Relaxed structures from a DFT study of interstitial O near the interface of amorphous Al2O3 on amorphous SiO2

They can include metastable forms and reference structures, such as a clean host or a free molecule. Learned potentials proposed many of the starting structures, and made any amorphous part.

A periodic cell (Al52O149Si35, charge -2), relaxed in r2SCAN:
236
Lattice="11 0 0 0 11 0 0 0 24.3453" pbc="T T T"
Al 2.23 8.937 0.017
Al 2.508 2.675 0.059
Al 5.334 0.834 0.176
O 0.913 1.946 0.218
Si 7.115 7.397 0.219
Si 8.88 5.176 0.376
O 4.065 8.758 0.353
O 4.11 2.024 0.493
Al 5.912 4.796 0.546
O 2.188 10.573 0.506
Al 0.622 0.28 0.809
Al 10.506 2.839 0.832
O 7.617 4.331 1.012
O 6.027 6.524 1.061
O 9.551 1.457 1.233
Al 9.856 7.748 1.221
O 8.086 8.288 1.231
O 1.729 8.089 1.508
O 9.51 6.025 1.646
Al 2.189 6.364 1.557
O 2.586 3.457 1.683
O 5.222 0.056 1.784
O 5.422 3.991 1.996
Al 4.375 9.524 2.002
Al 4.158 2.846 2.149
O 10.942 3.512 2.393
O 3.623 6.366 2.531
Al 8.531 1.243 2.599
O 10.471 8.53 2.606
O 0.612 10.903 2.599
O 5.729 8.506 2.656
O 1.187 5.537 2.766
Al 7.434 9.073 2.807
O 7.549 10.803 2.85
Al 7.177 4.078 2.869
Al 5.332 6.721 2.878
Al 1.253 9.201 2.879
O 7.093 2.237 3.036
Al 10.32 5.117 2.983
Al 1.583 3.717 3.117
O 3.111 9.675 3.233
Al 5.925 0.831 3.327
O 6.587 5.64 3.538
O 4.422 1.921 3.633
O 8.8 4.286 3.631
Al 0.317 0.936 3.993
O 9.588 1.399 4.025
O 1.587 2.147 4.077
O 8.314 8.386 4.128
O 2.993 4.127 4.245
Al 3.155 5.894 4.25
O 10.205 6.238 4.336
Al 10.151 7.988 4.332
O 4.689 6.667 4.62
O 0.873 8.679 4.553
O 5.473 10.603 4.59
Al 3.768 10.172 4.84
Al 3.204 2.405 5.011
Al 9.113 5.148 5.322
Al 9.302 2.455 5.419
O 10.654 3.585 5.445
Al 6.192 6.062 5.351
O 0.205 0.03 5.543
O 2.054 6.499 5.477
O 2.985 0.583 5.599
O 7.909 6.333 5.723
O 3.404 8.768 5.835
Al 7.896 8.14 5.907
O 8.204 3.67 6.03
O 5.63 4.506 6.026
O 6.501 1.544 6.107
Al 1.693 8.292 6.06
O 9.826 8.33 6.193
O 7.951 10.007 6.181
Al 6.383 10.845 6.156
O 6.18 7.644 6.427
Al 9.635 10.572 6.454
Al 1.589 0.32 6.646
Al 6.669 3.166 6.602
O 9.437 1.37 6.802
O 3.455 3.017 6.774
O 9.973 5.569 6.929
Al 4.577 8.104 7.014
Al 10.878 4.096 7.07
Al 2.178 6.005 7.155
O 5.409 9.878 7.195
O 3.92 6.204 7.399
O 1.644 9.768 7.427
Al 4.535 4.392 7.458
O 1.463 4.49 7.623
Al 10.256 7.153 7.627
O 1.084 7.37 7.563
O 1.167 1.655 7.723
O 6.057 3.507 8.231
O 9.987 10.526 8.199
Al 2.349 3.078 8.334
Al 10.428 1.428 8.371
O 10.141 3.276 8.492
O 8.768 7.974 8.5
O 3.915 8.696 8.683
Al 5.556 9.583 8.925
O 3.68 4.17 9.027
Al 2.319 9.377 9.018
Al 8.789 9.657 9.149
O 7.183 10.352 9.221
O 7.934 5.096 9.329
O 10.444 6.232 9.277
Al 9.653 4.651 9.485
Al 7.746 6.917 9.484
O 4.941 0.14 9.653
O 6.222 7.866 9.655
Al 6.489 4.061 9.821
O 1.748 2.794 10.031
O 2.325 10.851 10.042
O 10.771 1.028 10.186
O 1.759 8.177 10.34
Al 6.561 0.693 10.35
Al 3.654 5.177 10.495
O 1.773 5.477 10.494
Al 0.591 6.778 10.496
O 5.566 5.302 10.626
O 8.232 1.242 10.663
Al 1.5 1.253 10.832
O 9.366 9.841 10.778
O 6.084 2.584 10.882
Si 9.528 0.397 11.107
O 10.159 4.239 11.136
O 3.956 6.886 11.137
Al 3.933 10.843 11.066
O 7.947 6.919 11.223
Al 5.799 7.043 11.246
Al 1.345 3.949 11.453
Si 2.859 7.986 11.618
O 10.547 7.379 11.724
O 5.77 0.001 11.854
O 3.251 4.024 11.857
O 3.628 9.334 11.862
O 3.094 1.037 12.084
O 7.727 3.99 12.093
O 0.861 2.251 12.312
Si 6.503 3.005 12.445
Si 9.115 7.155 12.356
Si 9.269 4.33 12.521
O 9.917 0.624 12.667
O 6.014 7.815 12.81
O 0.958 4.858 12.938
O 2.087 7.349 12.879
O 9.191 5.764 13.223
O 5.38 3.833 13.282
Si 6.101 0.301 13.407
O 6.911 1.722 13.356
Si 10.644 1.9 13.354
Si 3.763 3.986 13.398
O 8.585 8.289 13.37
O 9.688 3.173 13.539
Si 3.255 1.113 13.713
Si 1.758 5.983 13.721
Si 7.044 8.469 13.852
O 6.877 10.085 14.086
O 4.694 0.536 14.162
O 3.166 2.672 14.153
O 3.221 5.317 14.159
O 2.157 0.188 14.449
O 0.013 1.519 14.871
O 0.848 6.463 14.955
O 6.906 7.791 15.315
Si 1.057 0.532 15.587
O 0.327 10.233 16.166
Si 0.028 6.481 16.319
O 9.849 5.376 16.499
O 10.321 7.921 16.549
O 1.795 1.272 16.794
Si 6.831 7.799 16.913
O 5.394 7.163 17.306
Si 10.692 9.29 17.31
O 7.058 9.362 17.421
O 1.111 6.228 17.479
O 8.136 1.152 17.622
O 7.824 6.689 17.552
O 1.652 3.65 17.746
Si 8.856 5.474 17.791
O 3.151 8.162 17.898
O 8.187 3.975 17.961
O 9.442 9.974 18.046
Si 7.951 10.561 18.128
Si 1.824 2.107 18.152
Si 4.191 6.99 18.335
Si 1.832 5.122 18.383
O 3.401 5.556 18.376
O 0.697 8.97 18.516
Si 7.994 2.488 18.608
O 3.26 1.901 18.873
Si 2.212 8.877 18.998
O 9.723 5.98 19.072
O 0.72 1.503 19.202
O 6.494 2.267 19.214
O 2.744 10.365 19.213
O 7.307 10.777 19.612
O 1.06 5.055 19.81
Si 3.331 0.669 19.93
O 9.024 2.388 19.879
O 4.714 7.219 19.86
Si 6.331 0.96 20.187
O 4.847 0.373 20.262
O 2.314 7.987 20.34
Si 10.637 5.623 20.374
Si 0.776 1.279 20.837
Si 3.633 7.379 21.078
O 2.352 1.03 21.186
O 9.644 4.621 21.169
Si 9.601 3.033 21.274
O 10.872 0.091 21.422
O 0.15 2.609 21.485
O 0.032 6.719 21.45
O 6.628 1.441 21.666
O 3.337 5.971 21.766
O 4.243 8.473 22.089
O 9.906 8.852 22.1
O 8.725 2.58 22.544
Si 0.043 7.812 22.633
Si 9.988 10.374 22.604
O 8.496 10.981 22.682
Si 7.695 1.366 22.866
O 1.508 8.436 22.883
O 2.616 3.715 23.05
Si 3.375 5.127 23.164
Si 4.986 9.1 23.349
O 5.099 10.669 23.276
O 4.945 4.839 23.507
O 6.428 8.381 23.523
O 8.053 6.283 23.82
O 10.541 7.297 24.072
O 10.605 10.364 24.083
O 6.897 1.541 24.24
O 9.995 4.192 24.199
O 2.63 6.021 24.284

A periodic cell (Al52O149Si35, charge -1, net moment 1 μB), relaxed in r2SCAN:
236
Lattice="11 0 0 0 11 0 0 0 24.3453" pbc="T T T"
Al 2.395 8.488 0.035
Al 5.379 1.03 0.139
Al 2.512 2.935 0.129
O 2.885 6.388 0.188
O 1.047 1.989 0.344
Si 7.168 7.461 0.267
O 4.205 8.75 0.343
Si 8.921 5.192 0.405
O 4.078 2.167 0.493
O 2.408 10.365 0.532
Al 6.015 4.852 0.579
Al 0.891 0.251 0.747
Al 10.527 2.851 0.843
O 7.67 4.382 1.117
O 9.437 1.587 1.17
O 6.102 6.576 1.177
Al 9.899 7.796 1.26
O 8.143 8.351 1.259
O 9.57 6.073 1.636
Al 3.842 10.081 1.578
O 5.18 0.222 1.74
O 2.657 3.719 1.744
O 1.908 8.084 1.697
Al 2.41 6.397 1.926
O 5.456 4.103 2.04
Al 4.183 2.96 2.176
O 10.946 3.595 2.385
O 0.627 10.904 2.489
Al 8.517 1.319 2.575
O 10.581 8.537 2.636
O 7.524 10.874 2.817
O 1.213 5.591 2.914
Al 5.46 6.828 2.918
O 5.857 8.505 2.925
Al 7.466 9.13 2.855
Al 1.29 9.237 2.94
Al 7.145 4.127 2.989
Al 10.331 5.188 2.992
O 7.085 2.299 3.107
O 3.059 10.001 3.126
Al 1.554 3.756 3.173
O 3.719 6.489 3.157
Al 5.949 0.874 3.304
O 4.428 1.999 3.627
O 8.771 4.425 3.659
Al 0.325 0.929 3.897
O 9.623 1.45 3.946
O 1.647 2.079 3.894
O 6.338 5.592 3.895
O 8.457 8.441 4.103
O 10.181 6.293 4.327
O 2.858 4.133 4.377
Al 10.28 8.021 4.393
O 1.013 8.655 4.604
Al 3.839 10.352 4.655
O 5.541 10.856 4.742
Al 3.035 5.833 4.764
Al 3.162 2.392 4.978
O 0.189 -0.001 5.436
Al 9.46 2.401 5.433
O 10.87 3.419 5.446
Al 9.167 5.168 5.357
O 3.578 8.805 5.385
O 2.976 0.603 5.564
Al 6.248 5.894 5.709
Al 7.916 8.17 5.787
O 4.386 5.937 5.909
O 6.143 7.713 5.937
O 8.308 3.596 5.994
O 7.995 6.335 5.994
O 1.922 6.591 5.967
Al 1.981 8.402 6.113
O 9.84 8.357 6.216
O 7.899 9.977 6.234
Al 6.352 10.845 6.384
Al 9.645 10.45 6.465
Al 1.555 0.288 6.552
Al 4.599 8.14 6.643
O 9.444 1.262 6.749
O 3.488 3.006 6.659
O 10.296 5.53 6.716
O 6.508 1.492 6.832
O 6.028 4.458 6.857
Al 7.101 3.078 7.148
Al 0.082 4.045 7.067
Al 4.318 4.52 7.293
O 5.388 9.655 7.328
O 1.647 9.755 7.346
Al 9.931 6.955 7.649
O 1.216 1.596 7.661
O 1.637 4.427 7.712
O 3.126 7.987 7.713
Al 2.104 6.217 7.768
O 10.016 10.527 8.211
Al 10.483 1.359 8.337
Al 2.47 2.9 8.286
O 10.172 3.165 8.363
O 3.699 5.772 8.432
O 0.564 7.013 8.45
O 8.765 8.114 8.536
O 8.877 5.69 8.755
O 7.386 3.388 8.904
Al 2.573 9.322 8.941
O 4.106 3.549 9.018
Al 5.797 9.245 9.007
O 5.592 1.481 9.115
Al 8.857 9.714 9.233
Al 8.995 4.04 9.345
Al 7.834 6.897 9.386
O 7.156 10.283 9.383
O 6.206 7.58 9.461
Al 5.753 3.376 9.748
O 4.258 9.556 9.678
O 1.827 2.731 9.959
O 2.274 10.831 9.96
O 10.775 1.042 10.17
Al 3.717 5.203 10.19
Al 0.765 6.87 10.23
O 1.781 5.418 10.296
O 1.996 8.172 10.327
Al 6.657 0.784 10.39
O 5.586 5.056 10.442
Al 1.519 1.211 10.799
O 8.277 1.24 10.813
O 9.431 9.864 10.842
O 9.634 4.059 10.958
O 7.815 6.645 11.11
O 10.347 7.211 11.128
Al 3.777 10.525 11.1
Si 9.605 0.413 11.181
O 5.915 2.457 11.242
Al 5.882 6.701 11.193
O 4.045 6.794 11.153
Al 1.49 3.908 11.327
O 5.599 10.933 11.623
Si 2.948 7.882 11.689
O 3.286 4.049 11.781
O 2.991 0.873 12.023
Si 9.1 7.014 12.107
O 0.888 2.286 12.217
O 3.504 9.241 12.247
O 7.524 4.033 12.538
Si 9.121 4.25 12.476
O 10.07 0.603 12.716
Si 6.375 2.963 12.721
O 0.822 4.795 12.698
O 1.943 7.177 12.724
O 6.041 7.556 12.733
O 9.315 5.736 13.061
O 8.595 8.192 13.088
Si 5.969 0.16 13.238
Si 10.73 1.956 13.33
O 6.791 1.555 13.43
Si 3.629 3.912 13.377
O 9.695 3.153 13.485
O 5.229 3.773 13.529
Si 3.157 0.978 13.646
Si 1.572 5.862 13.6
Si 7.075 8.322 13.682
O 6.805 9.927 13.784
O 4.592 0.363 14.039
O 3.028 2.545 14.036
O 2.971 5.179 14.155
O 2.087 0.096 14.469
O 0.626 6.405 14.778
O 0.114 1.665 14.866
O 7.033 7.784 15.215
Si 1.053 0.595 15.604
Si 10.956 6.531 16.212
O 0.239 10.367 16.224
O 9.784 5.438 16.471
O 10.307 7.997 16.473
O 1.842 1.323 16.793
Si 6.849 7.878 16.806
O 5.377 7.326 17.207
O 1.127 6.31 17.295
Si 10.661 9.332 17.308
O 7.074 9.454 17.273
O 7.773 6.763 17.54
O 8.155 1.209 17.611
O 1.71 3.765 17.664
Si 8.816 5.558 17.771
O 3.179 8.34 17.913
O 8.167 4.053 17.983
Si 1.869 2.232 18.1
O 9.416 9.974 18.093
Si 7.944 10.608 18.072
Si 1.852 5.259 18.255
O 3.411 5.712 18.281
Si 4.209 7.137 18.275
O 0.684 8.971 18.495
Si 8.001 2.546 18.592
O 3.297 2.02 18.843
O 9.72 6.118 19.009
Si 2.193 9.005 18.999
O 0.743 1.727 19.181
O 6.51 2.307 19.222
O 2.619 10.526 19.236
O 7.253 10.781 19.541
O 1.093 5.247 19.7
O 4.732 7.296 19.821
Si 3.319 0.8 19.91
O 9.049 2.45 19.85
Si 6.323 0.974 20.149
O 4.82 0.428 20.24
Si 10.66 5.767 20.286
O 2.358 8.139 20.357
Si 0.79 1.42 20.791
O 9.706 4.73 21.072
Si 3.697 7.549 21.055
O 2.372 1.233 21.175
Si 9.587 3.157 21.222
O 10.942 0.146 21.278
O 0.008 6.843 21.409
O 6.644 1.374 21.65
O 0.095 2.655 21.557
O 3.394 6.224 21.911
O 4.358 8.652 22.034
O 9.936 8.99 22.123
O 8.594 2.839 22.448
Si 10.103 10.531 22.541
Si 0.041 7.903 22.617
O 8.659 0.222 22.734
Si 7.725 1.529 22.825
O 1.551 8.408 22.898
O 2.512 4.101 23.239
Si 3.442 5.405 23.305
Si 5.085 9.184 23.346
O 5.157 10.757 23.361
O 6.503 8.414 23.528
O 4.978 4.958 23.594
O 8.042 6.287 23.874
O 10.84 10.548 23.958
O 10.547 7.417 24.077
O 6.895 1.772 24.181
O 10.027 4.214 24.202

A periodic cell (Al52O149Si35, charge -1, net moment 1 μB), relaxed in r2SCAN:
236
Lattice="11 0 0 0 11 0 0 0 24.3453" pbc="T T T"
Al 1.86 9.19 0.015
Al 5.383 1.047 0.071
Al 2.467 2.852 0.065
O 3.799 8.998 0.238
O 0.897 2.057 0.253
O 2.989 6.144 0.34
Si 6.986 7.484 0.281
O 4.12 2.217 0.415
Si 8.745 5.22 0.393
Al 5.862 4.871 0.618
Al 10.459 2.916 0.839
O 2.223 10.806 0.797
Al 0.501 0.501 1.106
O 7.527 4.407 1.142
O 5.952 6.586 1.207
Al 9.803 7.79 1.204
O 8.033 8.34 1.229
O 9.708 1.407 1.341
O 9.437 6.071 1.623
O 1.701 8.261 1.565
Al 3.692 10.219 1.603
O 5.125 0.247 1.683
O 2.568 3.54 1.713
Al 2.309 6.59 1.861
Al 4.131 2.913 2.129
O 5.335 4.142 2.109
O 10.838 3.589 2.419
Al 8.524 1.214 2.623
O 10.427 8.569 2.599
O 1.124 5.618 2.745
O 7.471 10.816 2.733
O 0.466 0.01 2.816
O 7.07 2.274 2.929
Al 10.251 5.199 2.948
Al 7.398 9.078 2.856
Al 1.153 9.352 2.94
Al 7.059 4.123 2.989
Al 5.359 6.826 2.952
O 5.783 8.491 2.97
Al 1.518 3.778 3.095
Al 5.917 0.881 3.216
O 3.59 6.606 3.187
O 3.017 9.928 3.182
O 4.396 1.995 3.608
O 8.676 4.396 3.715
O 1.626 2.112 3.888
O 6.307 5.632 3.932
O 9.367 1.258 4.138
O 8.346 8.318 4.106
Al 0.167 1.197 4.287
O 10.142 6.242 4.322
Al 10.171 7.978 4.325
O 2.732 4.165 4.365
O 0.939 8.559 4.505
O 5.541 10.84 4.63
Al 3.044 5.825 4.747
Al 3.844 10.317 4.672
Al 3.107 2.382 4.945
Al 9.089 5.134 5.362
O 10.748 2.739 5.531
O 2.955 0.55 5.576
O 3.56 8.801 5.562
O 0.206 10.904 5.599
Al 8.98 2.095 5.671
O 4.393 5.724 5.818
Al 6.199 5.89 5.779
Al 7.896 8.15 5.835
Al 1.872 8.331 5.94
O 7.085 1.671 6.027
O 1.963 6.587 6.033
O 7.994 6.326 6.077
O 8.022 9.948 6.124
Al 6.599 10.996 6.11
O 6.111 7.7 6.158
O 9.865 8.255 6.178
O 8.464 3.677 6.289
Al 1.616 0.128 6.634
O 3.503 2.943 6.637
O 10.391 5.356 6.631
Al 9.737 10.306 6.575
Al 4.741 8.551 6.828
O 9.386 1.057 7.036
Al 10.905 3.714 6.971
O 6.029 4.442 6.958
Al 4.268 4.521 7.237
O 5.598 10.056 7.17
Al 7.08 3.04 7.253
O 1.74 9.474 7.338
O 1.49 4.143 7.599
Al 9.868 6.822 7.558
Al 1.768 5.865 7.697
O 1.3 1.382 7.79
Al 2.477 2.783 8.283
O 3.443 5.847 8.27
O 10.252 10.293 8.297
O 0.494 6.931 8.387
Al 10.54 1.194 8.451
O 10.209 3.012 8.461
O 8.766 8.07 8.452
O 4.04 8.712 8.466
O 6.319 2.002 8.647
O 8.959 5.697 8.787
Al 5.733 9.552 8.937
O 4.095 3.624 8.967
O 7.496 3.667 9.015
Al 2.472 9.351 9
O 7.323 10.339 9.217
Al 8.927 9.634 9.256
Al 9.182 4.051 9.419
Al 7.809 6.922 9.36
O 6.263 7.828 9.532
O 4.988 0.016 9.617
Al 5.785 3.538 9.706
O 1.865 2.684 9.979
O 2.418 10.808 9.977
Al 3.657 5.258 10.074
Al 6.62 0.787 10.192
O 1.704 5.39 10.194
Al 0.691 6.844 10.169
O 10.838 0.935 10.263
O 5.559 5.21 10.296
O 1.909 8.169 10.266
O 8.281 1.274 10.726
Al 1.584 1.179 10.851
O 9.382 9.852 10.906
O 9.964 4.108 10.982
O 3.987 6.814 11.047
O 5.878 2.46 11.113
O 7.803 6.638 11.087
Al 5.842 6.869 11.099
O 10.33 7.239 11.12
Al 4.061 10.791 11.083
Si 9.55 0.412 11.209
Al 1.454 3.915 11.305
Si 2.95 7.939 11.578
O 3.296 4.117 11.684
O 3.711 9.278 11.847
O 5.843 10.976 11.789
O 3.096 0.941 12.052
Si 9.067 7.039 12.088
O 7.683 3.96 12.213
O 0.927 2.276 12.261
Si 9.251 4.277 12.441
Si 6.469 2.989 12.552
O 6.003 7.726 12.636
O 9.987 0.663 12.75
O 0.927 4.893 12.686
O 2.021 7.342 12.742
O 9.313 5.762 13.046
O 8.568 8.205 13.081
O 5.365 3.915 13.31
Si 3.751 4.028 13.252
Si 6.141 0.25 13.35
O 6.9 1.695 13.444
Si 10.74 1.968 13.354
O 9.774 3.226 13.521
Si 1.693 5.965 13.569
Si 3.297 1.102 13.673
Si 7.046 8.378 13.661
O 3.189 2.682 13.998
O 3.132 5.31 14.043
O 6.897 9.984 13.974
O 4.718 0.476 14.097
O 2.216 0.222 14.482
O 0.756 6.443 14.784
O 0.144 1.657 14.882
O 6.918 7.652 15.113
Si 1.111 0.598 15.597
O 0.331 10.29 16.088
Si 0.032 6.488 16.199
O 9.855 5.383 16.395
O 10.387 7.946 16.5
Si 6.852 7.792 16.707
O 1.809 1.272 16.871
O 7.164 9.376 17.056
Si 10.74 9.333 17.24
O 1.17 6.227 17.303
O 5.411 7.3 17.263
O 7.808 6.68 17.401
O 8.13 1.175 17.523
Si 8.839 5.477 17.664
O 1.744 3.692 17.812
O 8.156 3.984 17.878
Si 7.957 10.543 17.891
O 3.223 8.343 17.951
O 9.465 10 17.957
Si 1.921 2.146 18.198
Si 1.892 5.22 18.308
O 3.445 5.685 18.299
Si 4.233 7.12 18.322
Si 8.073 2.489 18.54
O 0.762 9.11 18.462
O 3.386 1.917 18.859
O 9.711 6.016 18.932
Si 2.239 9.001 19.049
O 0.856 1.591 19.317
O 7.165 10.591 19.303
O 6.705 2.209 19.398
O 2.772 10.448 19.48
O 9.251 2.46 19.678
O 1.115 5.291 19.742
O 4.709 7.255 19.881
Si 3.439 0.799 20.033
Si 6.489 0.781 20.163
Si 10.642 5.772 20.236
O 2.284 8.013 20.33
O 4.94 0.524 20.433
Si 0.924 1.391 20.941
Si 9.61 3.131 21.123
O 9.775 4.706 21.069
Si 3.633 7.512 21.088
O 2.523 1.343 21.283
O 10.829 6.962 21.285
O 0.294 0.052 21.587
O 7.146 0.699 21.61
O 0.053 2.57 21.605
O 3.35 6.231 21.998
O 4.236 8.726 21.963
O 8.433 2.854 22.192
O 9.841 9.083 22.27
Si 10.92 7.883 22.591
Si 7.882 1.463 22.802
Si 10.327 10.52 22.779
O 1.419 8.432 22.876
O 9.162 0.545 23.141
O 2.495 4.032 23.183
Si 4.837 9.265 23.33
O 5.036 10.832 23.275
Si 3.43 5.334 23.351
O 4.989 4.87 23.526
O 6.224 8.457 23.638
O 7.863 6.314 23.872
O 10.419 7.303 24.017
O 6.941 1.71 24.076
O 9.786 4.165 24.188
O 0.056 10.245 24.24

A periodic cell (Al52O149Si35), relaxed in r2SCAN:
236
Lattice="11 0 0 0 11 0 0 0 24.3453" pbc="T T T"
Al 2.391 8.42 0.04
Al 5.346 0.999 0.142
Al 2.494 2.916 0.143
O 2.872 6.343 0.196
Si 7.122 7.416 0.24
O 1.042 1.955 0.364
Si 8.889 5.15 0.406
O 4.198 8.696 0.356
O 4.065 2.16 0.513
Al 5.987 4.814 0.585
O 2.404 10.296 0.595
Al 0.899 0.214 0.747
Al 10.507 2.805 0.84
O 7.64 4.347 1.133
O 9.421 1.54 1.169
O 6.062 6.544 1.171
Al 9.843 7.761 1.226
O 8.085 8.314 1.239
O 9.534 6.038 1.639
Al 3.852 9.992 1.628
O 1.868 8.008 1.69
O 5.137 0.195 1.75
O 2.63 3.711 1.767
Al 2.376 6.322 1.929
O 5.426 4.104 2.075
Al 4.159 2.947 2.187
O 10.908 3.544 2.392
O 0.62 10.864 2.489
Al 8.498 1.276 2.569
O 10.511 8.534 2.592
Al 7.401 9.101 2.822
O 7.487 10.844 2.795
O 1.174 5.543 2.938
Al 5.424 6.792 2.908
O 5.78 8.487 2.918
Al 1.254 9.194 2.873
Al 7.12 4.115 2.999
Al 10.304 5.145 2.986
O 7.075 2.277 3.111
Al 1.505 3.695 3.194
O 3.679 6.446 3.178
O 3.062 9.885 3.19
Al 5.921 0.866 3.279
O 4.405 1.992 3.642
O 8.747 4.386 3.686
Al 0.321 0.877 3.902
O 1.651 2.005 3.882
O 6.353 5.622 3.913
O 9.604 1.371 3.955
O 8.372 8.389 4.078
O 10.154 6.27 4.314
Al 10.19 7.996 4.321
O 2.752 4.082 4.434
O 0.976 8.549 4.505
Al 3.842 10.314 4.702
O 5.537 10.85 4.717
Al 3.025 5.768 4.777
Al 3.138 2.347 4.995
Al 9.127 5.197 5.349
Al 9.419 2.383 5.402
O 10.872 3.35 5.392
O 0.247 10.901 5.428
O 2.962 0.55 5.618
O 3.557 8.823 5.621
Al 6.21 5.941 5.744
O 4.392 5.723 5.828
Al 7.88 8.218 5.795
O 7.988 6.39 6.006
Al 1.867 8.353 5.966
O 8.372 3.645 6.057
O 1.995 6.611 6.116
O 6.09 7.739 6.101
O 7.976 10.046 6.117
O 9.841 8.346 6.155
Al 6.496 0.026 6.267
Al 9.711 10.427 6.413
Al 1.549 0.181 6.611
O 9.481 1.234 6.719
O 6.539 1.653 6.713
O 3.513 2.963 6.686
O 10.302 5.509 6.72
Al 4.73 8.513 6.88
Al 10.996 3.954 7.01
O 6.089 4.583 6.987
Al 7.122 3.176 7.173
Al 4.334 4.543 7.268
O 1.686 9.531 7.344
O 5.648 9.945 7.317
Al 9.832 6.961 7.602
O 1.223 1.484 7.72
O 1.562 4.263 7.671
Al 1.857 5.972 7.827
O 10.199 10.427 8.121
Al 2.479 2.805 8.234
Al 10.364 1.324 8.387
O 10.159 3.169 8.365
O 3.549 5.87 8.352
O 0.487 7.006 8.444
O 8.737 8.188 8.472
O 3.954 8.726 8.511
O 8.786 5.774 8.768
O 7.374 3.436 8.96
O 4.263 3.609 8.974
Al 2.396 9.388 9.008
Al 5.635 9.489 9.049
O 8.607 1.07 9.239
Al 8.897 9.821 9.169
Al 9.018 4.114 9.322
Al 7.763 7.056 9.392
O 6.136 7.759 9.556
O 7.211 10.117 9.607
O 5 0.073 9.699
Al 5.838 3.65 9.823
O 1.935 2.751 9.947
O 2.439 10.846 9.994
Al 3.701 5.314 10.142
O 10.953 0.984 10.222
O 1.734 5.46 10.188
Al 0.675 6.895 10.222
O 1.884 8.226 10.323
Al 6.578 0.567 10.474
O 5.577 5.227 10.495
O 8.414 1.213 10.731
Al 1.652 1.26 10.825
O 9.575 9.828 10.789
O 9.802 4.146 10.896
O 5.99 2.349 11.054
O 7.781 6.764 11.122
O 3.982 6.859 11.127
Al 3.997 10.799 11.119
Si 9.822 0.323 11.195
Al 5.85 6.913 11.215
O 10.328 7.244 11.192
Al 1.483 3.969 11.275
Si 2.918 7.971 11.633
O 3.293 4.134 11.691
O 3.678 9.31 11.919
O 5.782 10.911 11.949
O 3.114 0.996 12.082
Si 9.05 7.083 12.136
O 0.936 2.344 12.216
O 7.604 3.961 12.216
Si 9.182 4.299 12.388
Si 6.45 2.935 12.567
O 0.892 4.932 12.636
O 10.085 0.644 12.736
O 1.98 7.368 12.783
O 6.015 7.736 12.777
O 9.236 5.761 13.048
O 8.581 8.263 13.133
Si 10.772 2.016 13.328
O 5.299 3.79 13.304
Si 3.693 4.016 13.276
O 6.929 1.65 13.438
O 9.727 3.21 13.422
Si 6.097 0.236 13.502
Si 1.642 5.975 13.578
Si 3.25 1.123 13.721
Si 7.079 8.392 13.787
O 3.085 2.701 14.03
O 3.09 5.315 14.038
O 6.877 9.996 14.12
O 4.683 0.559 14.209
O 2.148 0.208 14.454
O 0.69 6.399 14.79
O 0.142 1.715 14.858
O 7.045 7.705 15.251
Si 1.071 0.625 15.598
O 0.261 10.359 16.137
Si 10.983 6.521 16.216
O 10.332 7.991 16.433
O 9.805 5.429 16.452
O 1.835 1.318 16.814
Si 6.869 7.835 16.846
O 5.399 7.284 17.242
O 1.135 6.299 17.316
Si 10.685 9.337 17.252
O 7.09 9.415 17.29
O 8.149 1.19 17.598
O 7.803 6.728 17.569
O 1.718 3.754 17.665
Si 8.845 5.519 17.767
O 3.205 8.327 17.916
O 8.192 4.016 17.964
O 9.444 9.987 18.032
Si 1.873 2.228 18.127
Si 7.959 10.588 18.065
Si 1.863 5.242 18.271
O 3.421 5.692 18.29
Si 4.219 7.116 18.299
O 0.71 8.985 18.433
Si 8.008 2.518 18.594
O 3.303 2.005 18.856
O 9.756 6.061 19
Si 2.201 8.993 18.987
O 0.746 1.727 19.203
O 6.521 2.282 19.232
O 2.62 10.51 19.247
O 7.282 10.759 19.54
O 1.117 5.211 19.72
O 4.72 7.278 19.849
Si 3.329 0.779 19.92
O 9.054 2.42 19.854
Si 6.335 0.941 20.149
O 4.831 0.393 20.224
Si 10.676 5.724 20.293
O 2.329 8.108 20.339
Si 0.795 1.391 20.808
O 9.722 4.692 21.083
Si 3.66 7.525 21.061
O 2.381 1.214 21.187
Si 9.578 3.122 21.235
O 10.96 0.098 21.272
O 0.001 6.821 21.398
O 0.074 2.599 21.595
O 6.637 1.321 21.659
O 3.368 6.197 21.918
O 4.291 8.639 22.047
O 9.921 8.964 22.128
O 8.56 2.825 22.449
Si 10.109 10.505 22.538
Si 0.02 7.869 22.614
O 8.677 0.215 22.743
Si 7.713 1.501 22.834
O 1.529 8.365 22.914
O 2.482 4.07 23.244
Si 3.421 5.366 23.302
Si 5.052 9.151 23.345
O 5.125 10.722 23.374
O 6.466 8.363 23.494
O 4.952 4.908 23.598
O 8.002 6.234 23.871
O 10.855 10.517 23.953
O 10.504 7.361 24.059
O 6.872 1.73 24.19
O 10.002 4.174 24.213
